AlAs4GaGeHg (space group I-4, #82), wavelength: 940, thickness: 600, diameter: 5, bias: 1.2, gap: G0W0, bands: hse06 by a photodiode's simulation (drift-diffusion, with G0W0's gap, HSE06's carriers and r2SCAN's spectrum) → photodiode bandwidth 70.02 GHz, quantum efficiency at 940 nm 83 %, bandwidth-efficiency product 58.38 GHz, saturation current density 26201.2 A/cm²
ClHf3N3O (space group R-3m, #166), wavelength: 248, thickness: 2000, diameter: 50, bias: 3, gap: HSE06, bands: semilocal by a photodiode's simulation (drift-diffusion, with HSE06's gap and AMSET on r2SCAN's bands) → photodiode bandwidth 2.43 GHz, quantum efficiency at 248 nm 100 %, bandwidth-efficiency product 2.43 GHz, saturation current density 271.3 A/cm²
Cd2(CN2)S (space group P-4m2), wavelength: 389, thickness: 2000, diameter: 50, bias: 3, gap: HSE06, bands: semilocal by a photodiode's simulation (drift-diffusion, with HSE06's gap and AMSET on r2SCAN's bands) → photodiode bandwidth 1.33 GHz, quantum efficiency at 389 nm 84 %, bandwidth-efficiency product 1.12 GHz, saturation current density 188.4 A/cm²
SnGeS2 (space group P21/m), wavelength: 670, thickness: 2500, diameter: 30, bias: 5, gap: HSE06, bands: semilocal by a photodiode's simulation (drift-diffusion, with HSE06's gap and AMSET on r2SCAN's bands) → photodiode bandwidth 3.75 GHz, quantum efficiency at 670 nm 100 %, bandwidth-efficiency product 3.75 GHz, saturation current density 564.3 A/cm²
Hg4ZnBr10 (mercury zinc bromide) (space group R-3m, #166), wavelength: 355, thickness: 2000, diameter: 50, bias: 3, gap: HSE06, bands: semilocal by a photodiode's simulation (drift-diffusion, with HSE06's gap and AMSET on r2SCAN's bands) → photodiode bandwidth 1.55 GHz, quantum efficiency at 355 nm 100 %, bandwidth-efficiency product 1.55 GHz, saturation current density 127.2 A/cm²
KNaSb2O6 (space group R-3), wavelength: 248, thickness: 2000, diameter: 50, bias: 3, gap: HSE06, bands: semilocal by a photodiode's simulation (drift-diffusion, with HSE06's gap and AMSET on r2SCAN's bands) → photodiode bandwidth 0.09 GHz, quantum efficiency at 248 nm 59 %, bandwidth-efficiency product 0.05 GHz, saturation current density 17.6 A/cm²
As2CdGe3P4Zn2 (space group Fdd2, #43) by a photodiode's simulation (drift-diffusion, with HSE06's gap and AMSET on r2SCAN's bands) → photodiode bandwidth 29.25 GHz, bandwidth-efficiency product 28.99 GHz, saturation current density 4164.7 A/cm², quantum efficiency at 670 nm 99 %
BaGe2N5P (space group P2_12_12_1, #19), wavelength: 248, thickness: 2000, diameter: 50, bias: 3, gap: HSE06, bands: semilocal by a photodiode's simulation (drift-diffusion, with HSE06's gap and AMSET on r2SCAN's bands) → photodiode bandwidth 5.19 GHz, quantum efficiency at 248 nm 100 %, bandwidth-efficiency product 5.19 GHz, saturation current density 497.2 A/cm²
SSe2 (space group C2, #5), wavelength: 405, thickness: 500, diameter: 20, bias: 1.2, gap: HSE06, bands: semilocal by a photodiode's simulation (drift-diffusion, with HSE06's gap and AMSET on r2SCAN's bands) → photodiode bandwidth 27.18 GHz, quantum efficiency at 405 nm 100 %, bandwidth-efficiency product 27.15 GHz, saturation current density 3334.3 A/cm²
O4SbY (space group P-1, #2), wavelength: 193, thickness: 1000, diameter: 30, bias: 2, gap: HSE06, bands: semilocal by a photodiode's simulation (drift-diffusion, with HSE06's gap and AMSET on r2SCAN's bands) → photodiode bandwidth 10.06 GHz, quantum efficiency at 193 nm 100 %, bandwidth-efficiency product 10.06 GHz, saturation current density 1508.2 A/cm²
Bi2MoO6 (bismuth molybdenum oxide) (space group Pca2_1, #29) by a photodiode's simulation (drift-diffusion, with HSE06's gap and AMSET on r2SCAN's bands) (remark: for evenly absorbed light, since the calculation absorbs none) → photodiode bandwidth 2.71 GHz, saturation current density 3750.7 A/cm²
BCuS2 (space group Pca2_1, #29), wavelength: 355, thickness: 2000, diameter: 80, bias: 5, gap: HSE06, bands: semilocal by a photodiode's simulation (drift-diffusion, with HSE06's gap and AMSET on r2SCAN's bands) → photodiode bandwidth 9.78 GHz, quantum efficiency at 355 nm 21 %, bandwidth-efficiency product 2.06 GHz, saturation current density 1125.9 A/cm²
C2CdMgN4 (space group R-3m, #166), wavelength: 248, thickness: 2000, diameter: 50, bias: 3, gap: HSE06, bands: semilocal by a photodiode's simulation (drift-diffusion, with HSE06's gap and AMSET on r2SCAN's bands) → photodiode bandwidth 0.71 GHz, quantum efficiency at 248 nm 54 %, bandwidth-efficiency product 0.38 GHz, saturation current density 178.8 A/cm²
SiAs12O20 (space group I-4), wavelength: 248, thickness: 2000, diameter: 50, bias: 3, gap: HSE06, bands: semilocal by a photodiode's simulation (drift-diffusion, with HSE06's gap and AMSET on r2SCAN's bands) → photodiode bandwidth 0.31 GHz, quantum efficiency at 248 nm 13 %, bandwidth-efficiency product 0.04 GHz, saturation current density 50.7 A/cm²
ThSn2O6 (thorium tin oxide) (space group C2/m, #12), wavelength: 248, thickness: 2000, diameter: 80, bias: 5, gap: HSE06, bands: semilocal by a photodiode's simulation (drift-diffusion, with HSE06's gap and AMSET on r2SCAN's bands) → photodiode bandwidth 2.79 GHz, quantum efficiency at 248 nm 98 %, bandwidth-efficiency product 2.72 GHz, saturation current density 405.9 A/cm²
CsKZn2As2 (cesium potassium zinc arsenide) (space group P-3m1, #164), wavelength: 630, thickness: 600, diameter: 10, bias: 0.5, gap: HSE06, bands: semilocal by a photodiode's simulation (drift-diffusion, with HSE06's gap and AMSET on r2SCAN's bands) → photodiode bandwidth 35.26 GHz, quantum efficiency at 630 nm 100 %, bandwidth-efficiency product 35.17 GHz, saturation current density 3399.2 A/cm²